DFT results

DFT-HSE06 gives monoclinic Li2AgAsSe3S (Cm) an enthalpy of formation of -0.62 eV atom⁻¹. MACE-MPA-0 (machine-learned potential) gives tetragonal GdScSb (P4/nmm) an enthalpy of formation of -0.88 eV atom⁻¹. DFT (LDA) gives BiAs3Se6 (P21/m) (remark: doubtful: it includes the strain energy of another functional's geometry) an enthalpy of formation of -0.16 eV atom⁻¹. DFT-r2SCAN predicts that monoclinic ordered Ga0.5Al0.5Sb0.75P0.25 (Pm) (remark: doubtful: it includes the strain energy of another functional's geometry) has an enthalpy of formation of -0.31 eV atom⁻¹.